DFT results

GW (G₀W₀@HSE06) run on CuAu-ordered copper thiogallate finished: calculated Eg (direct) = 1.746 eV [observed: CuGaS2 (chalcopyrite, I-42d): band gap 2.5 eV (298 K)]
HSEsol run on K2GeBr6 (I4/m) finished: calculated Eg (direct) = 2.124 eV, median energy of optical excitations = 8.787 eV